First-principles data

* Ba2YNbO6 in Fm-3m: r2SCANh total magnetic moment per atom 0.00 μB per atom
* DyAlWO6 in Pna21, temperature: 300: r2SCAN κ_L,c(300 K) from DFT (r2SCAN) + phonon BTE 8.71 W/mK
* BiSn2O6 in P42/mnm: r2SCAN transport spin polarization (negative if minority spins dominate) 0.00 %, ω_p,min over all directions 1.12 eV, maximum plasma frequency over all directions 2.54 eV, resistivity × mean free path (ρλ) 34.8 10⁻¹⁶ Ω m², ρλ along the best axis 25.5 10⁻¹⁶ Ω m², ρλ along the worst axis 130.9 10⁻¹⁶ Ω m²
* Cs2Sn2Te3 in I213: r2SCAN volume per atom 56.8 Å3/atom
* RuBe3 in Pmma: Meep, on r2SCAN with the gap of HSE06 photomask dense-line image contrast 95.6 %, reticle-induced offset in best focus between two pitches 6.3 nm
* Mn3Ni5 in Cmmm: r2SCAN ρ 8.28 g/cm³, energy above the convex hull of competing phases 29 meV atom⁻¹, atomisation energy per atom 4.34 eV/atom, density of states at the Fermi energy 0.62 per eV per atom
* TmScRh2Te2 in P-4m2: r2SCAN+rVV10 ρ 8.84 g/cm³, energy above the convex hull of competing phases 5 meV atom⁻¹
* tetragonal PbVO3: r2SCAN+U ρ 7.42 g/cm³, energy above the convex hull of competing phases 15 meV atom⁻¹
* AlGe2Si2As in P3m1: r2SCAN with spin-orbit coupling valence-band-edge valley splitting calculated with r²SCAN 0.000 meV
* NaCd4O4 in I4/m: PBEsol shear elastic modulus 33 GPa, modulus of elasticity 83 GPa
* CsNiO2 in P1: r2SCAN+U formation enthalpy -1.18 eV/atom
* In3GaSe4 in P3m1: HSE06 computed lowest direct bandgap 1.26 eV
* WFe2Zn in Fm-3m: r2SCAN incompressibility 181 GPa
* SbAsSe3 in P21/c: r2SCAN+rVV10 incompressibility 20 GPa
* Ba2YGa in Cmcm: r2SCAN total magnetic moment per atom 0.00 μB per atom
* NaFeS2 in C2/c: harmonic phonons (r2SCAN, with PBEsol+U's Born charges) r2SCAN wavenumber of the lowest Γ-point optical phonon (negative when imaginary) 49 cm⁻¹, r2SCAN maximum zone-center phonon frequency without the nonanalytic correction 387 cm⁻¹, r2SCAN frequency of the softest cell-doubling mode (imaginary shown as negative) 17 cm⁻¹, r2SCAN most negative phonon frequency (0 if no imaginary modes) 0 cm⁻¹, phonon cutoff frequency from r2SCAN 399 cm⁻¹, mode-averaged phonon frequency ω_avg from the r2SCAN meta-GGA 194 cm⁻¹
* Na6Cu3Ti2GeO12 in P-1: HSE06, on the structure from r2SCAN+U, of the electrons alone, at long wavelengths optical anisotropy Δn 0.378, RI 1.936
* Sc3ZrON3 in Pm-3m: PBEsol incompressibility 227 GPa
* WSeS in R3m, carriers: electrons: a thermal average over PBEsol's bands (fitted to HSE06's, with spin-orbit coupling) electron conductivity effective mass (HSE06) 0.536 m₀
* RbLi6SbO6 in R-3m: r2SCAN incompressibility 98 GPa
* SiTe2 in Fdd2, temperature: 300: Boltzmann equation in r2SCAN avg. lattice thermal conductivity (LTC) at 300 K with the r2SCAN meta-GGA 0.30 W/mK, worst-direction phonon thermal conductivity k_ph at 300 K (Boltzmann transport, r2SCAN) 0.22 W/mK, anisotropy factor κ_lat(max)/κ_lat(min) at T = 300 K from the BTE with the r2SCAN meta-GGA 1.71, average phonon linewidth-to-frequency ratio at 300 K from the Boltzmann transport equation with r2SCAN 5.86 %, r2SCAN BTE coherent share of κ_lat at 300 K 37.10 %
* Co3RhSn3Ge3Te6 in R-3: AMSET without the carriers' screening of phonons (r2SCAN's bands fitted to HSE06's, with spin-orbit coupling) relative contribution of polar optical phonons to electron scattering in the pure crystal at 300 K 90 %, AMSET peak σS² along the most favourable axis divided by σS² along the least favourable axis at equal n-type doping and 300 K 1.2, n-type PF_max at 300 K (AMSET, best axis) 31.4 μW/(cm K²), electrical conductivity σ calculated with AMSET for 10¹⁹ cm⁻³ electron doping at 300 K 43 S/cm, μ_e (n = 10¹⁹ cm⁻³, 300 K, AMSET) 27 cm²/Vs
* Mg4In3H2 in I4/mmm: PBEsol ρ 4.59 g/cm³, energy above the convex hull of competing phases 22 meV atom⁻¹, density of states at the Fermi energy 0.29 per eV per atom
* Te5Se in I4/mmm: r2SCAN+rVV10 formation enthalpy 0.10 eV/atom